[r2SCAN on r2SCAN+rVV10 geometries] m-ZrO2 (010) slab in vacuum (P21/c, 6 cation layers), HCl coverage of 1 per 27 Å² on each side (remark: not checked against measurements; sensitive to the arrangement of H): magnitude of the vacuum-level offset between the two faces = 0.00 eV
[r2SCAN+rVV10] m-Hf0.5Zr0.5O2 (001) slab in vacuum (P21/c, 6 cation layers), alternating Hf and Zr planes, 1 O replaced by NH per 27 Å² cell on each surface (remark: not checked against measurements; sensitive to the arrangement of H): magnitude of the vacuum-level offset between the two faces = 0.13 eV, change in ionization potential relative to the bare film (from the bulk VBM, averaged over both surfaces) = -1.00 eV
[r2SCAN on r2SCAN+rVV10 geometries] anatase TiO2 (100) (bulk I41/amd, free-standing slab, 8 cation layers), (2×1) cell, 2 H2O(ads)/72 Å² on each side (remark: not checked against measurements; sensitive to the arrangement of H): magnitude of the vacuum-level offset between the two faces = 0.01 eV
[PBEsol on r2SCAN+rVV10 geometries] m-HfO2 (-111) slab in vacuum (P21/c, 5 cation layers), H2O coverage of 3 per 44 Å² on each side (remark: not checked against measurements; sensitive to the arrangement of H): magnitude of the vacuum-level offset between the two faces = 0.00 eV
[PBEsol on r2SCAN+rVV10 geometries] free-standing α-Al2O3(11-20) thin film (corundum, R-3c, 6 cation layers), Miller indices referred to a 4.8 × 4.8 × 13.0 Å cell, 5 H2O adsorbed per 36 Å² surface cell on each side (remark: not checked against measurements; some molecules are loosely bound and turn easily; sensitive to the arrangement of H): magnitude of the vacuum-level offset between the two faces = 0.00 eV